Simulation summary

ScAl (Pm$\bar{3}$m, No. 221), sodium diffusion via vacancies, substitutional on the Al site, paired with V_Al
functional: optB86b-vdW on r2SCAN geometries
remark: not checked against measurements
solute-vacancy binding energy (positive if they attract): -0.03 eV

MoP (P$\bar{6}$m2, No. 187), hafnium diffusion via vacancies, substitutional on the Mo site, paired with V_Mo
functional: PBEsol on r2SCAN geometries
remark: not checked against measurements; a structure wasn't relaxed in its final electronic state
solute-vacancy binding energy (positive if they attract): 0.03 eV